1. ordered Mg0.5Cd2.5As2 (Ibca, orthorhombic): r2SCAN+rVV10 net magnetic moment μ 0.00 μ_B/atom
2. ruthenium tetraphosphide (P21/c, monoclinic): DFT (r2SCAN) ρ 4.75 g/cc, energy relative to competing phases 7 meV per atom, cohesive energy 4.49 eV per atom; vs observed: RuP4 (r (CdP4 type), P21/c): density 4.86 g/cm³ (298 K, X-ray density)
3. FeNi2 (Pnma, orthorhombic): DFT (PBEsol) intrinsic (phonon-limited) resistivity along the easy transport direction at room temperature 2.29 micro-ohm cm, mean spin polarisation of the phonon-limited current 97 %, magnitude of the mean phonon-limited current spin polarization 97 %, highest spin polarisation of the phonon-limited conductivity along any direction 98 %
4. SiOS (I41/a, tetragonal): DFT (r2SCAN) modulus of rigidity 16 GPa, tensile modulus 37 GPa
5. CdIn7Ga2ON9 (P1, triclinic), gap: HSE06, wavelength: 193, period: 100, width: 28, height: 150: r2SCAN with the gap of HSE06, with independent particles film n at 193 nm 2.21, 193 nm k value of the film 1.16
6. Y4InN3 (P63/mmc), spin-orbit: if heavy: linear response in r2SCAN EPC constant λ 0.40
7. Ba2BiHfO6 (Fm-3m): DFT (r2SCAN) ρ 8.02 g/cc, energy relative to competing phases 69 meV per atom, cohesive energy 5.73 eV per atom, Fermi-level density of states 0.23 per eV per atom
8. ZnGa4Se5 (P-3m1): r2SCAN with independent particles and HSE06's gap variation of the optical absorption onset with polarisation 1.44 eV, electronic contribution to the relative permittivity at the independent-particle level 7.20, theoretical maximum solar cell efficiency for a film 500 nm thick 21.9 %, α(589 nm) 1.42 per μm
9. Mn3AsN (P-4m2): DFT (r2SCAN) volume per atom 13.8 Å³ per atom
10. Y2CS (C2/m), (11-3) surface: DFT (r2SCAN) surface formation energy 0.77 J/m^2
11. AsSe2 (P-3m1): r2SCAN, for the best-conducting or the mean polarisation photon energy at which the interband ε_2 reaches 1 for the best-conducting or the mean polarization 0.38 eV
12. scandium selenite (P63/m, hexagonal): DFT (r2SCAN) modulus of rigidity 13 GPa, tensile modulus 31 GPa